{"compound": "clean Cu(111)", "system": "surface Cu atom (bonded to 9 Cu, and to Cl and Zr of the adsorbate; 0.1 Å above the adsorbate-free surface's top heavy atom; one of 4 alike) beside intact adsorbed ZrCl4, 1.14 nm⁻² coverage", "method": "PBEsol ΔSCF on r2SCAN+rVV10 geometries", "remark": "its lab check passed, but had no case like this", "core-level Cu 2p3/2 binding energy (from the Fermi level, calibrated to one measured line) [eV]": 932.58, "core-level Cu 2p3/2 binding-energy shift (relative to the substrate's own line) [eV]": -0.23}